Compound & Symmetry & System & Functional & Remark & Result \\
\hline
cubic Al₈SbAs₇ & F4̄3m, #216 & Na-on-Al substitution (Na_Al), ordered alloy, 16e site, 4 As neighbours at a mean 2.48 Å, pure elements as reservoirs & r²SCAN with HSE06 band edges & not checked against measurements & ΔH_f (E_F = E_VBM + E_g/2) 2.26 eV; preferred defect charge q with the electron chemical potential at mid-gap -1 e \\
bare Ge(100)-p(2×2) surface with asymmetric dimers & - & one impact of a neutral 15 eV Ar atom, polar angle 0°, aim offset 0.1 Å from the middle of the largest open gap between the top atoms, incoming line 1.88 Å from Ge (1.6 Å below top) and 0.26 Å from Ge (3.0 Å below top), 0 K substrate, depths below the host's highest atom, negative above it & r²SCAN molecular dynamics & one trajectory, not a mean & potential energy gain after 1.3 fs -0.03 eV; potential energy gain after 8.9 fs 0.00 eV; potential energy gain after 16.6 fs 0.18 eV; potential energy gain after 24.3 fs 0.90 eV; potential energy gain after 32.4 fs 3.18 eV; potential energy gain after 41.9 fs 8.30 eV \\
β-Ga₂O₃ (C2/m) with substitutional Mn_Ga at a concentration of 1.6×10²¹ cm⁻³ (4.17% of Ga sites) & - & periodic supercell, dopant charge state q = 0, site next to 6 O, undoped r2SCAN cell parameters, site point group m, SOC not included & HSE06 on r²SCAN geometries & not checked against measurements; another form is close in energy, and other methods may prefer it; other states lie between the host-like edges & theoretical Δ(E_C − E_V) on doping for the host-like band edges 0.105 eV; theoretical occupied–unoccupied gap of the doped cell on the sampled k-grid 2.674 eV \\
adsorbate-free Ru(0001) & - & band of the antisymmetric C-H stretch of CH2 bonded to N and Ru (one mode per cell) at the reacting site after the step NMe2* → MeN=CH2* + H* (earlier: NMe2 is adsorbed alone), cell area 1.0 nm² & r²SCAN+rVV10 & not checked against measurements; the product may have lower forms & IR intensity per cell with the field normal to the surface 0.0 km/mol \\
Ti2AlC & P63/mmc & interstitial Ir & optB86b-vdW on r²SCAN geometries & not checked against measurements & Ir defect formation energy (reference: elemental bulk Ir) -0.29 eV \\
amorphous gallium zinc oxide with an atomic Ga:Zn ratio of 5:1 & - & O atom (bonded to 3 Ga; 2.20 Å from the defect) at an O vacancy (charge +2; the missing O was bonded to 2 Ga and 1 Zn; nearest metals Ga at 1.6 Å, Ga at 2.4 Å, Zn at 2.8 Å, Ga at 3.4 Å and Ga at 3.6 Å) & r²SCAN & not checked against measurements; a learned potential made the glass; without the cell's charged background, about 0.2 eV higher per unit of positive charge; with the core hole its sign may differ & initial-state ΔBE(O 1s) vs. the O mean in the defect-free film -0.01 eV; initial-state contribution to the O 1s binding energy shift, referenced to the same atom with no defect present 0.31 eV \\
amorphous indium zinc oxide with an atomic In:Zn ratio of 1:2 & - & In atom (bonded to 6 O; 3.95 Å from the defect) at interstitial H (charge +1; as a hydroxyl; nearest metals Zn at 2.3 Å, Zn at 2.4 Å, In at 2.5 Å, Zn at 2.5 Å and Zn at 2.6 Å) & r²SCAN & not checked against measurements; a learned potential made the glass; without the cell's charged background, about 0.2 eV higher per unit of positive charge; with the core hole its sign may differ & initial-state ΔBE(In 1s) vs. the In mean in the defect-free film 0.03 eV; initial-state contribution to the In 1s binding energy shift, referenced to the same atom with no defect present 0.07 eV \\
hydroxyl-covered β-Ga₂O₃(010) surface bearing 5.8 terminal and 5.8 bridging OH groups nm⁻² & - & reaction O-H* + GaBr3 → O-GaBr2* + HBr (first ligand exchange), 1.37 nm² surface cell & RPBE//r²SCAN+rVV10 & not checked against measurements & E_ads of the unreacted molecule (negative = bound) -0.43 eV; overall reaction energy, from separated reactants to separated products 0.15 eV; E_rxn at the most stable site found (separated products vs. separated reactants) -0.07 eV; ΔE_rxn from the separated reactants to the adsorbed products, prior to desorption 0.16 eV; E_des of the gaseous product -0.01 eV \\
adsorbate-free Cu(111) & - & C atom (in C2H5; bonded to 2 H and C, and to 3 Cu of the surface) of the adsorbed product of the step ZnEt* → Zn* + Et* (earlier: ZnEt2 dissociates at its bond to Et), areal coverage of 1.14 per square nanometer & r²SCAN+rVV10 & the product may have lower forms & length of the C–H bond 1.11 Å; interatomic distance between bonded C atoms 1.54 Å; shortest C–Cu_surf bond distance 2.16 Å; max. C-Cu bond length (adsorbate-substrate) 2.35 Å; Δz above the uppermost heavy atom of the adsorbate-free surface 1.8 Å \\
N₂H₄(ads) → NH₂NH(ads) + H(ads) on Me-amd-precovered (2.5 nm⁻²) Rh(111) & - & 1.57 nm² cell, Me-amd: N,N'-dimethylacetamidinate & optB88-vdW//rev-vdW-DF2 & not checked against measurements & ΔE_rxn (species adsorbed separately) -0.27 eV \\
extra molybdenum atom in a bond-switched, ordinary-density glassy SiO₂ model & - & q = +1, mean over supercells & r²SCAN & the glass is a bond-switching model & Bader charge of molybdenum (Mo) at the beginning of the diffusion hop 0.90 e; initial-state total magnetic moment for migration 5 μB; nearest-neighbor distance of Mo in the initial state of migration 2.30 Å; host strain energy at the start of the migration path 0.49 eV \\
tetragonal (P42/nmc) phase of ZrO₂ doped with Pr on 12.5% of cation sites, with 3.12% of the O sites vacant for charge compensation & - & relaxed lattice parameters and positions (zero stress), one Zr₂₈Pr₄O₆₂ SQS, no configurational averaging & HSE & the same calculation in r2SCAN+rVV10 missed its lab check & mean static dielectric constant at fixed strain 44.8; smallest principal component of the clamped static dielectric tensor 25.6; intermediate principal static κ at fixed strain 38.6; greatest principal value of the static relative permittivity tensor at zero strain change 70.2 \\
α-quartz SiO2 & P3221 & Hf on Si's site next to S on O's site, charge +3, spin 1/2, about C1 symmetry, nucleus: O with 2 Si at 1.59 to 1.64 Å, 3.01 Å from the atom with the most spin & HSE & - & isotropic ¹⁷O hyperfine constant A_iso -5.90 MHz; ¹⁷O anisotropic hfi parameter (A∥ − a)/2 -1.84 MHz; oxygen-17 quadrupole coupling constant (QCC) -5.94 MHz; asymmetry parameter η 0.21; Voronoi spin population of the atom 0.011 electrons; atomic s spin population ρ_s (PAW sphere) 0.001 electrons \\
non-crystalline In–Ga–Zn oxide with [In]:[Ga]:[Zn] = 2:1:1 & - & O atom (bonded to 3 In; 3.16 Å from the defect) at an O vacancy with one H 2.6 Å away (charge -1; as H on metal; the missing O was bonded to 2 In and 2 Zn; the metals nearest to the vacant site are Zn at 1.6 Å, In at 1.9 Å, In at 2.1 Å, Zn at 2.5 Å and Zn at 3.5 Å) & r²SCAN & not checked against measurements; a learned potential made the glass; metals trap two of the electrons, and in HSE06 such forms are almost never as stable as charge +1; without the cell's charged background, about 0.2 eV higher per unit of positive charge; with the core hole its sign may differ & initial-state ΔBE(O 1s) vs. the O mean in the defect-free film -0.43 eV; initial-state contribution to the O 1s binding energy shift, referenced to the same atom with no defect present 0.04 eV \\
interstitial O in amorphous In-Ga-Zn oxide (In:Ga:Zn = 2:1:2) & - & at a site where it rests at charge 0 as a peroxide ion, with O bonded to Zn at 1.95 Å, In at 2.14 Å, and O bonded to In at 2.17 Å, In at 2.34 Å & HSE & a learned potential made the glass; not checked against measurements, and a related check on crystals missed; a single hole may be bound too weakly; one site in one model & correlation energy U including structural relaxation -0.78 eV \\
adsorbate-free Co(0001) & - & I atom (bonded to Hf, and to 2 Co of the surface; one of 3 alike) of intact adsorbed HfI4, areal coverage of 1.19 per square nanometer & r²SCAN on r²SCAN+rVV10 geometries & - & Q_Bader of I (ground state) -0.47 e; Bader atomic charge q(I) in the core-hole final state, hole charge counted -0.04 e; number of electrons gained by the adsorbate on core-hole formation from Bader analysis, which overestimates the charge transfer 0.74 \\
AlSb & - & C-on-Al substitution (C_Al), defect charge of +1 & PBEsol (partly with r²SCAN force constants) + T-matrix & not checked against measurements; the defect's scattering is probably a little low; a charged defect's resonance can depend on the cell's size & lowest phonon scattering resonance frequency (sharp or broad) from phase-shift analysis 2.9 THz \\
Cd replacing Al at the Σ7 (321)[1̄11] symmetrical tilt grain boundary in face-centred cubic Al & - & 0.30 nm² of GB area per Cd atom, stretched perpendicular to the GB plane at 0 K, in-plane lattice parameters fixed, bicrystal of 52 sites, 4.9 Å minimum width, GBs 14 Å apart, strain measured from the undoped bicrystal length, tension taken as positive & r²SCAN & - & normal stress at 0% strain -1.4 GPa; normal stress at 3% strain 2.2 GPa; normal stress at 6% strain 4.6 GPa; normal stress at 9% strain 6.0 GPa; normal stress at 12% strain 6.9 GPa; normal stress at 12.75% strain 6.3 GPa \\
Mo-doped Zn₂SnO₄ (P₄₁₂₂), 25% Mo_Sn, 3.1×10²¹ cm⁻³ & - & periodic array of neutral dopants, at the undoped r2SCAN lattice, site symmetry 2 & r²SCAN & not checked against measurements & interatomic distance from Mo averaged over its first nearest neighbors (1NN) 2.053 Å; smallest first-neighbour distance around molybdenum 1.973 Å; longest Mo nearest-neighbor bond length 2.099 Å; distance of Mo from the ideal lattice position 0.01 Å; supercell magnetic moment per dopant atom 2 μB; mean nearest-neighbour distance at the substitution site in the pristine host 2.076 Å \\
HF₂⁻ attack on the Ge-Ge bond of Ge(OH)-Ge in water, at a corner site of a ten-atom Ge cluster capped with H that models a Ge(111) surface & - & plus 3 explicit H2O, etchant conc. 1 M, proceeding associatively on a path other than the lowest found & PBE0-D3(BJ)/SMD//B3LYP-D4 & this method missed its lab check; rough, as a constrained structure stands in for a saddle; ωB97M-V's barriers for Ge and SiGe are far above those from measured etch rates & overall free-energy barrier ΔG‡ (25 °C, largest climb from the reactants or any earlier minimum) 133.8 kJ mol⁻¹ \\
HfZrO₄ & Pc, #7 & Ag-on-Hf substitution (Ag_Hf), net magnetization 2 μB (q = +1), 1 μB (q = 0), metastable geometry for q = 0 & DD-r²SCAN & the same atoms are lower as another defect; the carrier changes its orbital on the way; the host also self-traps holes; from an extrapolated curve; such barriers missed their lab check, and real ones can be far lower & classical activation energy for hole capture at charge 0, from the CC diagram 0.00 eV \\
reaction MoCp(CO)2(NO)* → MoCp(CO)2* + NO* on Mo(110) precovered with 9.1 CO per nm² & - & surface cell area 1.75 nm² & optB88-vdW//rev-vdW-DF2 & the same calculation in rev-vdW-DF2 missed its lab check on clean surfaces' barriers; the barrier may be too high, as the path starts above the reactants' lowest state; the saddle has no imaginary mode on a rigid slab; a lower path, on which other bonds change too, may exist & transition-state destabilization relative to the clean surface, both energies referenced to the gas (positive = less stable) 2.30 eV \\
isolated Mo adatom on Zr(0001) at an A step (square microfacet) & - & - & transition-state theory on r²SCAN+rVV10 with PBEsol's prefactor & this method missed its lab check on barriers; the slab's magnetism may be an artefact & rate constant k(25 °C) per path for hops along the step's lower edge 0.00018 s⁻¹; rate constant k(100 °C) per path for hops along the step's lower edge 0.34 s⁻¹; rate constant k(250 °C) per path for hops along the step's lower edge 1900 s⁻¹; rate constant k(400 °C) per path for hops along the step's lower edge 220000 s⁻¹ \\
wurtzite GaN & P63mc & Mn on Ga's site next to Sc on Ga's site, charge -1, spin 5/2, about Cs symmetry, nucleus: Mn with 4 N at 2.06 to 2.08 Å, part of the defect and with the most spin & r²SCAN on HSE06 geometries & not checked against measurements & nuclear quadrupole coupling constant of ⁵⁵Mn -2.07 MHz \\
cassiterite (SnO₂) & - & Rh-on-Sn substitution (Rh_Sn), charge +1, spin 1, about D2h symmetry, nucleus: O with 1 Rh at 1.96 Å and 2 Sn at 2.10 to 2.13 Å, 1.96 Å from the atom with the most spin, mean of 4 alike & DD-PBE0 on HSE06 geometries & the sign means little, as η is near 1 & oxygen-17 quadrupole coupling constant (QCC) 5.36 MHz \\
AlN & - & S-Zn pair (S_N–Zn_Al), charge 0, atom: Zn with 3 N at 1.97 to 1.98 Å and 1 S at 2.25 Å, part of the defect & r²SCAN & - & QTAIM atomic charge of Zn in the ground state 1.02 e \\
fluorinated monoclinic HfO2(-111), with 18.3 F per nm² & - & N atom (bonded to 2 C and Zr, and to Hf of the surface) of intact adsorbed ZrCp(NMe2)3, coverage 0.76 per nm² & r²SCAN on r²SCAN+rVV10 geometries & the surface is metastable, as it has a lower form; partly dissociated, with a bond stretched by over 18%; a bond of the surface opens & Q_Bader of N (ground state) -1.30 e; Bader atomic charge q(N) in the core-hole final state, hole charge counted -1.21 e; number of electrons gained by the adsorbate on core-hole formation from Bader analysis, which overestimates the charge transfer 0.25 \\
antimonselite (Sb₂Se₃) & - & Ca-on-Sb substitution (Ca_Sb), substitutional on Wyckoff letter c (multiplicity 4), selenium coordination number 6, mean neighbour distance 2.95 Å & r²SCAN+rVV10 with HSE06 band edges & this method missed its lab check & maximum stable charge state, q_max 1 e; lowest stable defect charge state -1 e \\
the aqueous cleavage of the B-O bond of BF2-OSi(OH)3 (a cluster model of borosilicate glass) by two HF & - & 3 further explicit waters, etchant at 1 mol/L, its parts already together, associative path & r²SCAN-D4/SMD//B3LYP-D4 & this method missed its lab check; in ωB97M-V/SMD it lies below a neighboring minimum, so is no barrier from that side & G_rel of the 2nd TS (2 H transfers, T = 25 °C, zero at isolated reactants) -34.5 kJ mol⁻¹ \\
alpha-Al2O3 & R-3c & Hf on Al's site, charge -1, no free-carrier scattering, averaged over directions & PBEsol (partly with r²SCAN force constants) + T-matrix and Boltzmann transport & the same calculation in r2SCAN missed its lab check on dopants that give free carriers; the defect's scattering is probably a little low; may not be converged in the phonon mesh & defect concentration for a 10% reduction in lattice thermal conductivity at 300 K 9.9e+18 cm⁻³; defect concentration for a 50% reduction in lattice thermal conductivity at 300 K 1.7e+20 cm⁻³ \\
melt-quenched amorphous InGaZnO₄ (quench rate 270 K/ps) & - & Zn atom (bonded to 4 O; 2.56 Å from the defect) at interstitial H (charge +1; as a hydroxyl; nearest metals Zn at 2.3 Å, Zn at 2.6 Å, In at 2.7 Å, Ga at 2.7 Å and Zn at 2.7 Å) & r²SCAN & such values missed their lab check; a learned potential made the glass; the sign means little, as η is near 1 & electric quadrupole interaction constant C_Q(⁶⁷Zn) 43.8 MHz; electric field gradient asymmetry parameter 1 \\
IrAl & Pm-3m & Ir migration by the vacancy mechanism, self-diffusion & optB86b-vdW on r²SCAN geometries & not checked against measurements; activation energies built on it missed their lab check & E_m (3D) 4.67 eV \\